First-principles data

scheelite ZrGeO4, (001) facet, 7.9 Å thick film by PBE+rVV10L => ionization potential (IP) 7.54 eV
LiMgN (Pnma), (001) surface, 10.0 Å film by DFT-PBE => ionization potential (IP) 2.88 eV
TiS3 (P21/m, no. 11), 2D slab, thickness 1 layer by revPBE => ionization potential (IP) 5.37 eV
WMoS4, neutral Mo vacancy (VMo) in a sheet, periodic cell with 36 atoms by DFT-HSE06 => ionization potential (IP) 6.12 eV
quartz (SiO2) (P3221, no. 154), (0001) facet, 9.1 Å thick film by HSE06@PBE => ionization potential (IP) 9.76 eV [lab value: SiO2 (amorphous): ionisation energy 9.4 eV]
Sc4AlN5 (Immm), (010) surface, 4.4 Å film by RPBE => ionization potential (IP) 3.14 eV
rocksalt AlN, (001) facet, 8.1 Å thick film by DFT-r2SCAN => ionization potential (IP) 4.98 eV [lab value: AlN (P63mc): ionisation energy 9.5 eV (air-exposed epitaxial film, unchanged after sputter and anneal, synchrotron ARUPS)]
Ag2ZnSnO4 (C2/m, no. 12), (010) facet, 6.4 Å thick film by DFT-PBE => ionization potential (IP) 5.43 eV
wurtzite GaP, (10-10) facet, 13.3 Å thick film by DFT-PBEsol => ionization potential (IP) 5.20 eV [lab value: GaP (F-43m): ionisation energy 6.01 eV]
α-SnS, (010) facet, 6.0 Å thick film by DFT-HSE06 => ionization potential (IP) 5.51 eV [lab value: SnS (Pnma): ionisation energy 4.71 eV (single crystal, 300 K, XPS)]
In5Sb4Bi (R3m, no. 160), (11-20) facet, 4.6 Å thick film by DFT-PBEsol => ionization potential (IP) 4.72 eV
InGaSSe (P63mc), sheet, 1 layer by HSE06@PBE (remark: doubtful) => ionization potential (IP) 6.40 eV
2H-MoTe2 (P63/mmc), sheet, 1 layer by PBE0@PBE => ionization potential (IP) 5.36 eV [lab value: MoTe2 (P63/mmc): ionisation energy 4.9 eV ((0001) face, photoemission)]
3C-SiC (F-43m, no. 216), (110) facet, slab thickness 6.1 Å, H-passivated by PBE+D3(BJ) => ionization potential (IP) 5.17 eV
MgSn5O6 (Pmm2), sheet, 2 layers by rVV10 (remark: doubtful) => ionization potential (IP) 4.83 eV
RbF (Fm-3m), (001) surface, 13.7 Å film by HSE06@PBE => ionization potential (IP) 7.44 eV